Calculated properties

crystal, symmetry, case, method, remark, result, measured
WMoSi4, Cmmm, "(010) surface, 11.8 Å film", DFT-PBEsol, doubtful: it includes the strain energy of another functional's geometry, surface energy 2.8 J/m², -
Ag2CuAl, "Cm, no. 8", -, PET-OMat-S (machine-learned potential), -, formation energy -0.1 eV per atom, -
Co2NiSi6, "I4/mmm, no. 139", "(1 0 0) surface, 7.6-Å-thick slab", DFT-PBEsol, doubtful: it includes the strain energy of another functional's geometry, surface energy 1.9 J/m², -
ScTaB2, "Pmn2_1, no. 31", -, PET-OMAD-S (machine-learned potential), -, lowest optical phonon at the zone centre (negative if imaginary) 145.0 cm⁻¹, -
RuNiAl2, P4/mmm, -, DFT-PBE, doubtful: it includes the strain energy of another functional's geometry, formation energy -0.7 eV per atom, -
GaBP2, P3m1, "(11-20) surface, 7.1 Å film", GLLB-SC, -, calculated band gap 1.7 eV, -
B2Te5, "I4/m, no. 87", "(1 0 0) surface, 7.6-Å-thick slab", DFT-PBEsol, -, surface energy 0.3 J/m², -
TiCrC2, R-3m, "(11-20) surface, 7.3 Å film", DFT-PBEsol, doubtful, surface energy 3.1 J/m², -
MgZnCl4, "P-4m2, no. 115", -, HSE06@PBE, -, calculated widest gap near the Fermi level 5.637 eV; calculated gap between filled and empty levels 5.637 eV, -
rhombohedral Bi2Se3, -, "2D sheet, number of layers: 2", HSE06@PBE, -, electron affinity 4.9 eV, -
Pt2GeSi, "Pmma, no. 51", -, DFT-r2SCAN, -, volume 15 Å³ per atom, -
TiTaO4, "I4_1md, no. 109", -, DFT-PBEsol, -, density of states within about 0.4 eV of the Fermi level 0.477 states/eV per atom; spin polarisation near the Fermi level 40.88 %; largest spin moment on one atom 0.393 μB, -
Nb2WCN2, "P3m1, no. 156", "(11-20) surface, 5.9-Å-thick slab", DFT-r2SCAN, -, work function 4.3 eV, -
SnSi2CGe2, "I-4m2, no. 119", "(1 0 0) surface, 5.5-Å-thick slab", DFT-PBE, -, calculated band gap 0.0 eV, -
C14 Mg2Y, "P6_3/mmc, no. 194", "neutral Y-on-Mg antisite defect (site 1 of 2), 36 atoms per supercell", optB88-vdW, -, density of states within about 0.4 eV of the Fermi level 1.125 states/eV per atom, -
Ru2PAs, "Pmn2_1, no. 31", "(0 1 0) surface, 11.2-Å-thick slab", PW91, -, density of states within about 0.2 eV of the Fermi level 0.812 states/eV per atom, -
ZrP2O7, Pa-3, -, DFT-PBE, -, lattice constant a 8.524 Å, a = 8.206 Å (cubic)
KCo2SbAs, "I4mm, no. 107", -, SevenNet-0 (machine-learned potential), -, formation energy -0.3 eV per atom, -
ZrTiS2, "P4mm, no. 99", -, PET-OMat-S (machine-learned potential), -, elastic constant C11 178.1 GPa; elastic constant C12 110.6 GPa; elastic constant C13 46.15 GPa; elastic constant C33 100.3 GPa; elastic constant C44 -53.72 GPa, -
TiSi2TaC4, P3m1, "P substituting for Si (site 1 of 2), 25% P", SCAN, -, density of states within about 0.4 eV of the Fermi level 0.331 states/eV per atom, -
diamond-cubic Ge, Fd-3m, "(311) surface, 7.0 Å film, hydrogen-capped", DFT-PBEsol, -, electron affinity 3.4 eV, -
BeO, "P4_2/mnm, no. 136", "(0 0 1) surface, 6.7-Å-thick slab", PBE+D3, -, ionization energy 6.9 eV, -
ScInO3, "P6_3/mmc, no. 194", -, DFT-PBE, -, lattice constant a 3.460 Å; lattice constant c 12.71 Å, -
AgCuAl2, "Cm, no. 8", "(0 1 0) surface, 8.9-Å-thick slab", DFT-PBE, -, work function 4.4 eV, -